Computed values

formula  case  functional  remark  result
6-atom Sb cluster on the Ru(0001) surface  lowest form found, unreacted with the surface  PBEsol  the same calculation in r2SCAN+rVV10 missed its lab check; a larger cell may hold a lower, longer shape  energy per atom to break the cluster up completely into isolated adatoms on the surface 0.00 eV; E_detach (one atom to an isolated adatom) -0.16 eV; average energy per atom needed to remove all atoms of the cluster from the surface to vacuum as free atoms 4.91 eV; energy to split into supported clusters of 4 and 2 atoms -0.28 eV; energy to split into supported clusters of 3 and 3 atoms -0.39 eV
a 6-atom Rh cluster on TiN(111), with a full layer of O in the places of the next N  lowest form found, unreacted with the surface  r²SCAN+rVV10  this method missed its lab check; rests on an intact structure that is metastable against reacting with the surface; an idealized termination  energy per atom to break the cluster up completely into isolated adatoms on the surface 1.19 eV; E_detach (one atom to an isolated adatom) 1.88 eV; energy per atom relative to the bulk metal 2.27 eV; average energy per atom needed to remove all atoms of the cluster from the surface to vacuum as free atoms 3.52 eV; energy to split into supported clusters of 4 and 2 atoms 3.48 eV; energy to split into supported clusters of 3 and 3 atoms 3.83 eV
W_2/CH3–Si(111) (one CH3 on each top-layer Si atom)  lowest form found, unreacted with the surface  r²SCAN+rVV10  this method missed its lab check; rests on an intact structure that is metastable against reacting with the surface  energy per atom to break the cluster up completely into isolated adatoms on the surface 1.90 eV; E_detach (one atom to an isolated adatom) 3.80 eV
Pt_6/θ-TaN(0001)-Ta (clean surface, Ta-terminated)  lowest form found, unreacted with the surface  r²SCAN+rVV10  this method missed its lab check; a larger cell may hold a lower, longer shape; the program warned about an electronic state; the slab's magnetism may be an artefact  energy per atom to break the cluster up completely into isolated adatoms on the surface -0.09 eV; E_detach (one atom to an isolated adatom) -0.55 eV; energy per atom relative to the bulk metal -1.31 eV; average energy per atom needed to remove all atoms of the cluster from the surface to vacuum as free atoms 7.42 eV; energy to split into supported clusters of 4 and 2 atoms -0.40 eV; energy to split into supported clusters of 3 and 3 atoms -0.43 eV
a 6-atom Ni cluster on Cu(111)  lowest form found, unreacted with the surface  r²SCAN+rVV10  this method missed its lab check  energy per atom to break the cluster up completely into isolated adatoms on the surface 0.72 eV; E_detach (one atom to an isolated adatom) 1.02 eV; energy per atom relative to the bulk metal 0.99 eV; average energy per atom needed to remove all atoms of the cluster from the surface to vacuum as free atoms 3.86 eV; energy to split into supported clusters of 4 and 2 atoms 1.54 eV; energy to split into supported clusters of 3 and 3 atoms 1.26 eV
6-atom copper nucleus on the clean RuAl(110) surface  lowest form found, unreacted with the surface  r²SCAN+rVV10  this method missed its lab check; the program warned about an electronic state; the slab's magnetism may be an artefact  energy per atom to break the cluster up completely into isolated adatoms on the surface 0.41 eV; E_detach (one atom to an isolated adatom) 0.60 eV; energy per atom relative to the bulk metal 0.26 eV; average energy per atom needed to remove all atoms of the cluster from the surface to vacuum as free atoms 3.88 eV; energy to split into supported clusters of 4 and 2 atoms 0.86 eV; energy to split into supported clusters of 3 and 3 atoms 1.02 eV
graphene with an adsorbed Al_5 cluster  lowest form found, unreacted with the surface  rev-vdW-DF2  the same calculation in r2SCAN+rVV10 missed its lab check; a larger cell may hold a lower, longer shape  energy per atom to break the cluster up completely into isolated adatoms on the surface 0.73 eV; E_detach (one atom to an isolated adatom) 1.60 eV; energy per atom relative to the bulk metal 1.52 eV; average energy per atom needed to remove all atoms of the cluster from the surface to vacuum as free atoms 1.83 eV; energy to split into supported clusters of 3 and 2 atoms 2.63 eV
Sb 4-atom cluster on α-cristobalite SiO2(101) with 4.9 F per square nanometre  lowest form found, unreacted with the surface  HSE06+D3(BJ)//r²SCAN+rVV10  the same calculation in r2SCAN+rVV10 missed its lab check  energy per atom to break the cluster up completely into isolated adatoms on the surface 2.18 eV; average energy per atom needed to remove all atoms of the cluster from the surface to vacuum as free atoms 2.42 eV; energy to split into supported clusters of 2 and 2 atoms 3.30 eV
6-atom Ni cluster on the Mo(110) surface  lowest form found, unreacted with the surface  RPBE  the same calculation in r2SCAN+rVV10 missed its lab check  energy per atom to break the cluster up completely into isolated adatoms on the surface 0.21 eV; E_detach (one atom to an isolated adatom) 0.36 eV; energy per atom relative to the bulk metal -0.17 eV; average energy per atom needed to remove all atoms of the cluster from the surface to vacuum as free atoms 4.30 eV; energy to split into supported clusters of 4 and 2 atoms 0.33 eV; energy to split into supported clusters of 3 and 3 atoms 0.34 eV
a 2-atom Ir cluster on W(110)  lowest form found, unreacted with the surface  PBEsol  the same calculation in r2SCAN+rVV10 missed its lab check  energy per atom to break the cluster up completely into isolated adatoms on the surface 0.03 eV; E_detach (one atom to an isolated adatom) 0.07 eV; energy per atom relative to the bulk metal -0.08 eV; average energy per atom needed to remove all atoms of the cluster from the surface to vacuum as free atoms 8.46 eV
4-atom tantalum nucleus on the clean MgO(100) surface  lowest form found, unreacted with the surface  rev-vdW-DF2  the same calculation in r2SCAN+rVV10 missed its lab check  energy per atom to break the cluster up completely into isolated adatoms on the surface 3.23 eV; E_detach (one atom to an isolated adatom) 5.27 eV; energy per atom relative to the bulk metal 3.12 eV; average energy per atom needed to remove all atoms of the cluster from the surface to vacuum as free atoms 5.13 eV; energy to split into supported clusters of 2 and 2 atoms 4.67 eV
cluster of 3 W atoms on adsorbate-free Ge(100) in the p(2×2) buckled-dimer reconstruction  lowest form found, including any reaction with the surface  PBEsol  the same calculation in r2SCAN+rVV10 missed its lab check; may include a change of the surface itself; an atom lies within the surface; it reacts with the surface, and a lower structure may well be missing  energy per atom to break the cluster up completely into isolated adatoms on the surface 0.95 eV; energy per atom relative to the bulk metal 1.65 eV; average energy per atom needed to remove all atoms of the cluster from the surface to vacuum as free atoms 7.50 eV
Cu_4/1T-SnS2 (monolayer)  lowest form found, unreacted with the surface  rev-vdW-DF2  the same calculation in r2SCAN+rVV10 missed its lab check; rests on an intact structure that is metastable against reacting with the surface; the flat form isn't level  energy per atom to break the cluster up completely into isolated adatoms on the surface -0.37 eV; energy per atom relative to the bulk metal 1.03 eV; average energy per atom needed to remove all atoms of the cluster from the surface to vacuum as free atoms 2.57 eV; energy to split into supported clusters of 2 and 2 atoms -0.75 eV
Ni3/MoS2 monolayer, freestanding, with 1 in 16 top S atoms vacant  lowest form found, unreacted with the surface  r²SCAN+rVV10  this method missed its lab check; each separated part has a vacancy of its own  energy per atom to break the cluster up completely into isolated adatoms on the surface -0.37 eV; E_detach (one atom to an isolated adatom) -0.05 eV
Rh_4/1T-PtSe2 (monolayer)  lowest form found, unreacted with the surface  r²SCAN+rVV10  this method missed its lab check; rests on an intact structure that is metastable against reacting with the surface  energy per atom to break the cluster up completely into isolated adatoms on the surface 0.66 eV; E_detach (one atom to an isolated adatom) 1.28 eV; energy per atom relative to the bulk metal 2.18 eV; average energy per atom needed to remove all atoms of the cluster from the surface to vacuum as free atoms 3.60 eV; energy to split into supported clusters of 2 and 2 atoms 1.74 eV
a 3-atom Rh cluster on chlorinated monoclinic HfO2(-111), with 2.3 terminal Cl and 6.9 bridging Cl per nm²  lowest form found, including any reaction with the surface  r²SCAN+rVV10  this method missed its lab check; may include a change of the surface itself; an atom lies within the surface; it reacts with the surface, and a lower structure may well be missing  energy per atom to break the cluster up completely into isolated adatoms on the surface 0.78 eV
Ir_4/β-Si3N4(10-10) with surface NH2 and NH densities of 4.5 and 4.5 nm⁻², respectively  lowest form found, unreacted with the surface  HSE06+D3(BJ)//r²SCAN+rVV10  the same calculation in r2SCAN+rVV10 missed its lab check; an atom lies within the surface; may include a change of the surface itself; rests on an intact structure that is metastable against reacting with the surface  energy per atom to break the cluster up completely into isolated adatoms on the surface 1.68 eV
3-atom tantalum nucleus on the clean RuO2(110) surface  lowest form found, including any reaction with the surface  RPBE  the same calculation in r2SCAN+rVV10 missed its lab check; an atom lies within the surface; it reacts with the surface, and a lower structure may well be missing; the slab's magnetism may be an artefact  energy per atom to break the cluster up completely into isolated adatoms on the surface -0.03 eV; energy per atom relative to the bulk metal -2.90 eV; average energy per atom needed to remove all atoms of the cluster from the surface to vacuum as free atoms 10.37 eV
2-atom cobalt nucleus on the clean TiC(100) surface  lowest form found, unreacted with the surface  RPBE  the same calculation in r2SCAN+rVV10 missed its lab check  energy per atom to break the cluster up completely into isolated adatoms on the surface 0.36 eV; E_detach (one atom to an isolated adatom) 0.71 eV; energy per atom relative to the bulk metal 1.43 eV; average energy per atom needed to remove all atoms of the cluster from the surface to vacuum as free atoms 2.93 eV
Ta_6 supported on single-layer h-BN  lowest form found, unreacted with the surface  PBEsol  the same calculation in r2SCAN+rVV10 missed its lab check  energy per atom to break the cluster up completely into isolated adatoms on the surface 4.91 eV; E_detach (one atom to an isolated adatom) 6.03 eV; energy per atom relative to the bulk metal 3.06 eV; average energy per atom needed to remove all atoms of the cluster from the surface to vacuum as free atoms 5.87 eV; energy to split into supported clusters of 4 and 2 atoms 6.91 eV; energy to split into supported clusters of 3 and 3 atoms 4.40 eV
Cu_3/ML-MoSe2 (ML = monolayer)  lowest form found, unreacted with the surface  PBEsol  the same calculation in r2SCAN+rVV10 missed its lab check  energy per atom to break the cluster up completely into isolated adatoms on the surface 0.56 eV; E_detach (one atom to an isolated adatom) 0.96 eV; energy per atom relative to the bulk metal 1.88 eV; average energy per atom needed to remove all atoms of the cluster from the surface to vacuum as free atoms 2.19 eV
6-atom W cluster on bare WC(0001), ending in W  lowest form found, unreacted with the surface  r²SCAN+rVV10  this method missed its lab check; a larger cell may hold a lower, longer shape  energy per atom to break the cluster up completely into isolated adatoms on the surface 0.75 eV; E_detach (one atom to an isolated adatom) 1.14 eV; energy per atom relative to the bulk metal 1.47 eV; average energy per atom needed to remove all atoms of the cluster from the surface to vacuum as free atoms 6.88 eV; energy to split into supported clusters of 4 and 2 atoms 1.27 eV; energy to split into supported clusters of 3 and 3 atoms 2.20 eV
2-atom tantalum nucleus on the clean TaC(100) surface  lowest form found, unreacted with the surface  RPBE  the same calculation in r2SCAN+rVV10 missed its lab check  energy per atom to break the cluster up completely into isolated adatoms on the surface 0.97 eV; E_detach (one atom to an isolated adatom) 1.94 eV; energy per atom relative to the bulk metal 2.02 eV; average energy per atom needed to remove all atoms of the cluster from the surface to vacuum as free atoms 5.46 eV
4-atom Mo cluster on the Ta(110) surface  lowest form found, unreacted with the surface  PBEsol  the same calculation in r2SCAN+rVV10 missed its lab check  energy per atom to break the cluster up completely into isolated adatoms on the surface 0.58 eV; E_detach (one atom to an isolated adatom) 1.03 eV; energy per atom relative to the bulk metal 0.71 eV; average energy per atom needed to remove all atoms of the cluster from the surface to vacuum as free atoms 6.41 eV; energy to split into supported clusters of 2 and 2 atoms 1.19 eV
Ir_3 cluster on H-terminated 4H-SiC(0001) (one H per top-layer Si atom)  lowest form found, including any reaction with the surface  PBEsol  the same calculation in r2SCAN+rVV10 missed its lab check; it reacts with the surface, and a lower structure may well be missing  energy per atom to break the cluster up completely into isolated adatoms on the surface 0.75 eV; energy per atom relative to the bulk metal 1.71 eV; average energy per atom needed to remove all atoms of the cluster from the surface to vacuum as free atoms 6.67 eV
a 4-atom Cu cluster on bare rutile TiO2(110)  lowest form found, unreacted with the surface  PBEsol  the same calculation in r2SCAN+rVV10 missed its lab check; depends on the slab's thickness  energy per atom to break the cluster up completely into isolated adatoms on the surface 0.45 eV; E_detach (one atom to an isolated adatom) 0.53 eV; energy per atom relative to the bulk metal 1.48 eV; average energy per atom needed to remove all atoms of the cluster from the surface to vacuum as free atoms 2.60 eV; energy to split into supported clusters of 2 and 2 atoms 0.60 eV
Sb_2/ML-WSe2 (ML = monolayer)  lowest form found, unreacted with the surface  rev-vdW-DF2  the same calculation in r2SCAN+rVV10 missed its lab check  energy per atom to break the cluster up completely into isolated adatoms on the surface 1.53 eV; E_detach (one atom to an isolated adatom) 3.06 eV; average energy per atom needed to remove all atoms of the cluster from the surface to vacuum as free atoms 1.83 eV
Cu_2/W2N(001), tetragonal β-Mo2N prototype, unterminated  lowest form found, unreacted with the surface  RPBE  the same calculation in r2SCAN+rVV10 missed its lab check; the surface is metastable, as it has a lower form  energy per atom to break the cluster up completely into isolated adatoms on the surface -0.29 eV; E_detach (one atom to an isolated adatom) -0.58 eV; energy per atom relative to the bulk metal 0.43 eV; average energy per atom needed to remove all atoms of the cluster from the surface to vacuum as free atoms 2.61 eV
cluster of 3 molybdenum atoms on the (0001) face of α-Al2O3 fluorinated with 15.3 bridging fluorine atoms per square nanometer  lowest form found, unreacted with the surface  r²SCAN+rVV10  this method missed its lab check  energy per atom to break the cluster up completely into isolated adatoms on the surface 1.37 eV; E_detach (one atom to an isolated adatom) 1.56 eV; energy per atom relative to the bulk metal 4.47 eV; average energy per atom needed to remove all atoms of the cluster from the surface to vacuum as free atoms 1.52 eV
a 3-atom In cluster on bare NiSi(010), in the setting Pnma, whose b is the shortest axis  lowest form found, unreacted with the surface  r²SCAN+rVV10  this method missed its lab check; the thin slab distorts; the surface is metastable, as it has a lower form  energy per atom to break the cluster up completely into isolated adatoms on the surface -0.08 eV; E_detach (one atom to an isolated adatom) -0.10 eV; average energy per atom needed to remove all atoms of the cluster from the surface to vacuum as free atoms 3.39 eV
4-atom ruthenium nucleus on the clean AlN(10-10) surface  lowest form found, unreacted with the surface  rev-vdW-DF2  the same calculation in r2SCAN+rVV10 missed its lab check; a larger cell may hold a lower, longer shape  energy per atom to break the cluster up completely into isolated adatoms on the surface 1.32 eV; E_detach (one atom to an isolated adatom) 2.57 eV; energy per atom relative to the bulk metal 2.27 eV; average energy per atom needed to remove all atoms of the cluster from the surface to vacuum as free atoms 4.89 eV; energy to split into supported clusters of 2 and 2 atoms 1.58 eV